r²SCAN+D3(BJ) predicts that HfO3 (space group Cmcm, no. 63) (+1% biaxial strain in the (010) plane, other dimensions held) has an electron effective mass m* of 0.99 mₑ.
PET-MAD-S 1.6 (machine-learned potential) predicts that SrCa3Po4 (space group Pm-3m) has a bulk elastic modulus of 37 GPa.
SevenNet-0 (machine-learned potential) gives CaCu2Sn2 (space group Cmcm, no. 63) an energy relative to the C2/m phase of 24.03 meV/atom.
DFT-r2SCAN gives KIrO2 (space group P-3m1, no. 164) an elastic Debye temperature θ_D of 360.1 K.
DFT-PBEsol gives Co2Pt2PdNi (space group P4mm) (+1.5% biaxial strain in the (001) plane, other dimensions held) an average nearest-neighbor distance of 2.621 Å, a minimum first-shell distance around Pd of 2.613 Å and a longest Pd bond length in the first coordination shell of 2.698 Å.
DFT-HSE06 gives In (space group I4/mmm) (+2% uniaxial strain along [001]) a density of states within about 0.2 eV of the Fermi energy of 0.370 states/eV per atom and a mean Fermi speed of 17.89 10⁵ m/s.
TASK gives S (space group Cmcm, no. 63) (at 4.5 GPa) (remark: doubtful) a hole eff. mass (directional harmonic avg.) of 0.534 mₑ.
DFT-r2SCAN gives Ti3Au2In (space group P4/mmm, no. 123) (at 8 GPa) (remark: doubtful) a highest spin moment of any atom of 0.730 μ_B.